Simulation summary

1. Hf$_3$Y$_4$Ge$_3$O$_{18}$ in No. 8: MACE-MPA-0 (machine-learned potential) lowest zone-centre optic mode frequency (negative when imaginary) -161.5 cm-1
2. HgAgCa$_2$As$_2$ in No. 187: SCAN (remark: doubtful: it includes the strain energy of another functional's geometry) formation energy -0.7 eV/atom
3. PtMoTi$_2$ in No. 123: MACE-MPA-0 (machine-learned potential) elastic modulus C$_{44}$ 54.25 GPa, Poisson's ratio (Hill) 0.333, polycrystalline longitudinal elastic wave velocity v$_l$ 5.095 km s⁻¹, S-wave velocity of the polycrystalline material 2.548 km s⁻¹, Debye temperature (elastic) 339.4 K
4. Ga$_4$InAg$_2$ in No. 12: PET-MAD-S 1.6 (machine-learned potential) formation energy 0.1 eV/atom
5. Hg$_2$SiTe$_4$ in No. 121: DD-r2SCANH theoretical min. direct gap 1.440 eV
6. SnPd$_2$ in No. 36: MACE-MPA-0 (machine-learned potential) volume per atom 18 Å^3/atom
7. Zn$_3$Cd$_2$Mg$_3$O$_8$ in No. 8: PBEsol effective mass of electrons 0.20 m_0
8. Ga$_3$InPSb$_3$ in No. 38, -3% biaxial strain in the (100) plane: PBEsol volume per atom 27 Å^3/atom
9. La$_2$SbSe in No. 227, +2.4% biaxial strain in the (001) plane: HSE06 density of electronic states g(E) within roughly 0.4 eV on either side of the Fermi level 0.353 states/eV per atom
10. SiSn in No. 186, +3% biaxial strain in the (0001) plane, other dimensions held: PET-OMAD-S (machine-learned potential) strain energy E$_s$ 19.61 meV atom⁻¹, average in-plane stress (tensile positive) 3.615 GPa
11. NiKCs$_2$F$_6$ in No. 225: PBEsol density of electronic states g(E) within roughly 0.2 eV on either side of the Fermi level 0.534 states/eV per atom, spin polarization near the Fermi level 100 %, max. atomic spin moment m$_s$ 0.768 Bohr magnetons
12. Hf4MoWPb2 in P4/mmm: MACE-MPA-0 (machine-learned potential) (remark: doubtful: it relaxed to a cell whose proportions differ from the given one's by over 8%) G$_{Hill}$ 39.66 GPa, modulus of elasticity (Hill average) 106.1 GPa, elastic modulus C$_{11}$ 203.9 GPa, elastic modulus C$_{12}$ 109.3 GPa, elastic modulus C$_{13}$ 97.44 GPa, elastic modulus C$_{33}$ 94.80 GPa
13. MoZrPdSe$_6$ in No. 156: r2SCAN+rVV10 calculated density 6.334 g/cm^3, average nearest-neighbor distance 2.580 angstrom, cell parameter a 3.623 angstrom, lattice parameter c 17.70 angstrom, average distance from the Pd site to its 6 nearest neighbors 2.492 angstrom
14. AlB2-type TaB$_2$, +2.4% shear strain between [0001] and [11-20]: PBEsol density of electronic states g(E) within roughly 0.2 eV on either side of the Fermi level 0.325 states/eV per atom, mean Fermi speed 8.840 10⁵ m/s, strain energy E$_s$ 3.873 meV atom⁻¹, τ 5.577 GPa
15. CaRuC in P4/nmm, at 4.5 GPa: r2SCAN+SOC density of electronic states g(E) within roughly 0.2 eV on either side of the Fermi level 0.482 states/eV per atom
16. Ta2Nb7 in C2/m, at 8 GPa: r2SCAN+rVV10 density of electronic states g(E) within roughly 0.2 eV on either side of the Fermi level 1.300 states/eV per atom